We ran GGA-PBEsol on Ti2Nb2CoAl7 (Imm2) and found that its DOS within ~0.4 eV of E_F is 0.623 states/eV per atom, its spin polarization P close to the Fermi level is -1.43 % and its maximum spin magnetic moment on a single atom is 0.564 μB.
We ran TASK on LaNbVSi2C (P4/mmm) and found that its DOS within ~0.4 eV of E_F is 0.483 states/eV per atom.
When NbWSe5 (P2_1/m) is calculated with r2SCAN+rVV10, the DOS within ~0.4 eV of E_F is 0.182 states/eV per atom.
When Lu2Co3NiSi4 (Ibam) (Ibam order with 25% unlike pairs) is calculated with HISS, the DOS within ~0.4 eV of E_F is 0.257 states/eV per atom.
When Ruddlesden–Popper Sr3Ru2O7 (I4/mmm) (-1% biaxial strain in the (110) plane) is calculated with HSE, the DOS within ~0.4 eV of E_F is 0.167 states/eV per atom, the spin polarization P close to the Fermi level is -95.84 % and the maximum spin magnetic moment on a single atom is 1.256 μB.
When In5AlN4As2 (P3m1) (on the lattice of In5AlN4P2) is calculated with HSE, the DOS within ~0.4 eV of E_F is 0.081 states/eV per atom.
When BaPb3 (R-3m) (+0.8% biaxial strain in the (0001) plane) is calculated with r²SCAN, the DOS within ~0.4 eV of E_F is 0.475 states/eV per atom, the strain energy is 0.630 meV/atom and the average in-plane stress (tensile positive) is 0.485 GPa.
We ran OFR2 on Mn2HfZr2S8 (C2/m) and found that its DOS within ~0.4 eV of E_F is 0.165 states/eV per atom, its spin polarization P close to the Fermi level is 14.00 % and its maximum spin magnetic moment on a single atom is 4.161 μB.